GaNiPtIr (space group P4/nmm) was studied in PBEsol, where its lowest zone-centre optic mode frequency (negative when imaginary) equals 76.40 1/cm.

Au₆Hf₄CdMg₃ (space group Pm) was studied in PET-OMat-S (machine-learned potential), where its lowest zone-centre optic mode frequency (negative when imaginary) equals 41.49 1/cm.

Au₈Pd (space group I4/mmm) was studied in MACE-MPA-0 (machine-learned potential), where its lowest zone-centre optic mode frequency (negative when imaginary) equals 63.70 1/cm.

Within SevenNet-l3i5+D3(BJ) (machine-learned potential), indium(III) arsenate (InAsO₄) (space group C222₁) is found to have a lowest zone-centre optic mode frequency (negative when imaginary) of 45.94 1/cm.

AgMg₂F₅ (space group Cmcm) was studied in PBEsol, where its lowest zone-centre optic mode frequency (negative when imaginary) equals 57.32 1/cm, its average high-frequency dielectric constant equals 2.397 and its long-wavelength refractive index n_∞ averaged over polarisation directions equals 1.548.

Within PET-MAD-S 1.6 (machine-learned potential), Ag3In5 (space group Cm) is found to have a lowest zone-centre optic mode frequency (negative when imaginary) of 23.06 1/cm.

Within MACE-MPA-0 (machine-learned potential), FeGe2SeTe2 (space group C2/m) is found to have a lowest zone-centre optic mode frequency (negative when imaginary) of -120.9 1/cm.

Co₆CrV (space group P-6m2) was studied in PET-OMat-S (machine-learned potential), where its lowest zone-centre optic mode frequency (negative when imaginary) equals 145.7 1/cm.

rock-salt tantalum monocarbide (space group Fm-3m) ((001) in-plane biaxial strain of +1.6%) was studied in r2SCAN, where its lowest zone-centre optic mode frequency (negative when imaginary) equals 481.1 1/cm.

Within rVV10, SnV₂TiS₈ (space group P2/m) is found to have a lowest zone-centre optic mode frequency (negative when imaginary) of -111.8 1/cm.

Within SevenNet-l3i5 (machine-learned potential), EuCuSBr (space group P4/nmm) is found to have a lowest zone-centre optic mode frequency (negative when imaginary) of -94.38 1/cm.

Within PET-MAD-S 1.6 (machine-learned potential), Be2Ge2P3Bi (space group C2) is found to have a lowest zone-centre optic mode frequency (negative when imaginary) of 96.64 1/cm.

NiCo₃Ti₂Si₄ (space group C222) was studied in SevenNet-l3i5 (machine-learned potential), where its lowest zone-centre optic mode frequency (negative when imaginary) equals 41.36 1/cm.

Within PBEsol, GaHg₂RbTe₄ (space group I222) is found to have a lowest zone-centre optic mode frequency (negative when imaginary) of 18.39 1/cm.

Within PBEsol, SnSi₂O₆ (space group C2) is found to have a lowest zone-centre optic mode frequency (negative when imaginary) of 110.1 1/cm, an average high-frequency dielectric constant of 2.828 and a long-wavelength refractive index n_∞ averaged over polarisation directions of 1.681.

NbMn2Te6 (space group C2/m) was studied in rVV10, where its lowest zone-centre optic mode frequency (negative when imaginary) equals -42.63 1/cm.

Within PET-OMAD-S (machine-learned potential), AlCaGe (space group P-6m2) (in the unit cell of BaAlGe) is found to have a lowest zone-centre optic mode frequency (negative when imaginary) of -76.72 1/cm.

Ca2ZnTe3 (space group Immm) was studied in PBEsol, where its lowest zone-centre optic mode frequency (negative when imaginary) equals -101.9 1/cm.

C16H10ZnN4O2 (space group P-1) (at 2 GPa) was studied in rVV10, where its lowest zone-centre optic mode frequency (negative when imaginary) equals -74.07 1/cm.

Within PET-OMat-S (machine-learned potential), In₂AgAuNi (space group P3m1) is found to have a lowest zone-centre optic mode frequency (negative when imaginary) of 55.64 1/cm.

NiPdCo₂Ru₄ (space group Amm2) was studied in PET-OMat-S (machine-learned potential), where its lowest zone-centre optic mode frequency (negative when imaginary) equals 95.37 1/cm.

SnSiC₄P₈ (space group P-43m) was studied in PET-OMat-S (machine-learned potential), where its lowest zone-centre optic mode frequency (negative when imaginary) equals -259.5 1/cm.

Within SevenNet-l3i5 (machine-learned potential), SnGaBr5 (space group Immm) is found to have a lowest zone-centre optic mode frequency (negative when imaginary) of -47.15 1/cm.

Within PET-OMat-S+D3(BJ) (machine-learned potential), In₂La₂SeS₅ (space group Cm) is found to have a lowest zone-centre optic mode frequency (negative when imaginary) of 39.20 1/cm.